Calculated properties

amorphous InGaZnO4, Zn atom (bonded to 4 O; 3.46 Å from the defect) at interstitial H (charge +1; as a hydroxyl; nearest metals Zn at 2.4 Å, In at 2.7 Å, In at 2.9 Å, Zn at 2.9 Å and In at 2.9 Å)
functional: r²SCAN
remark: such values missed their lab check; a learned potential made the glass; includes a lasting rearrangement of the glass
C_Q (e²qQ/h) of ⁶⁷Zn: 18.6 MHz
quadrupolar asymmetry parameter ηQ: 0.74

amorphous In-Ga-Zn-O (In:Ga:Zn = 3:1:1), O atom (bonded to 3 In and 1 Zn; 3.24 Å from the defect) at an O vacancy holding one H (charge +1; as H on metal; the missing O was bonded to 1 In and 3 Zn; nearest metals Zn at 2.0 Å, Zn at 2.1 Å, Zn at 2.4 Å, In at 2.5 Å and In at 3.0 Å)
functional: r²SCAN
remark: such values missed their lab check; a learned potential made the glass
NQCC C_Q for ¹⁷O: -2.06 MHz
quadrupolar asymmetry parameter ηQ: 0.31